Simulation summary

[r²SCAN] Co₃Pt₇ in C2/m, #12: mean density of states in a window of roughly ±0.2 eV centred on EF = 0.815 states/eV per atom, spin polarization around the Fermi energy = -36.11 %, maximum local spin moment = 2.281 Bohr magnetons